Simulation summary

Task: estimate the MACE-MPA-0 (machine-learned potential) result for HfCoP (space group P-62m, hexagonal).
Answer: softest optical mode frequency at q = 0 (negative if unstable) 102.4 1/cm

Task: estimate the HSE06+D3(BJ) result for Ta<sub>2</sub>Sn<sub>2</sub>S<sub>7</sub>Se (space group P3m1, trigonal).
Answer: softest optical mode frequency at q = 0 (negative if unstable) 22.69 1/cm